Computed values

| crystal | space group | case | method | result |
|---|---|---|---|---|
| CuAu7Se8O24 | P-1, #2 | - | optB86b-vdW | theoretical bandgap 0.18 eV |
| Sn4CuPt2 | R-3m, #166 | - | r2SCAN | mean atomic volume 20.9 Å^3/atom |
| Sr4Ba3Ge13 | P3, #143 | - | r2SCAN | magnetic moment 0.00 Bohr magnetons per atom |
| VAl3O6 | R-3, #148 | - | r2SCAN | rigidity modulus 149 GPa; tensile modulus 372 GPa |
| BiSc2As | P4/nmm, #129 | (001) surface plane | r2SCAN | surface energy per unit area 0.33 J m-2 |
| Si3S5 | P-1, #2 | - | r2SCAN+rVV10 | bulk modulus B_0 14 GPa |
| La2Pb5Sn3 | Cmmm | (010) surface | PET-MAD | non-dissociative H2O adsorption energy for structures optimised and evaluated with a machine-learning interatomic potential -0.21 eV |
| Co2Fe3Y | P6/mmm, #191 | - | r2SCAN | largest atomic magnetic moment 2.84 Bohr magnetons; volume magnetization μ_0M 1.45 T; spin polarization ratio at the Fermi energy (absolute value) 54 %; FM stabilisation energy against the most favourable competing order 167 meV per magnetic atom |
| La4NaAs2Te3 | R-3m, #166 | - | r2SCAN | mean atomic volume 32.5 Å^3/atom |
| Cd5Hg3P16 | P1, #1 | - | r2SCAN+rVV10 | bulk modulus B_0 63 GPa |
| TaAsO4 | Pna2_1, #33 | - | HSE06 | theoretical direct band gap 4.42 eV; bandgap calculated with spin–orbit coupling (SOC) 4.41 eV; volumetric mass density 6.63 g/cm³; decomposition energy ΔE_d (compound minus competing phases) 51 meV/atom |
| CdYPSe | P3m1, #156 | - | DD-r2SCANH with spin-orbit coupling | smallest vertical gap relative to the band gap E_g, both from DD-r2SCANH 0.71 eV |
| MoTi5Sc2N8 | C2/m, #12 | - | r2SCAN | magnetic moment 0.03 Bohr magnetons per atom |
| Hf2Tm2O7 | P1, #1 | - | HSE06 | mean atomic volume 12.4 Å^3/atom |
| VCuSr2O6 | Fm-3m, #225 | - | r2SCAN | rigidity modulus 96 GPa; tensile modulus 242 GPa |
| Zr2TiNi2 | Pnnm | (100) surface, no spin | r2SCAN | work function 3.89 eV |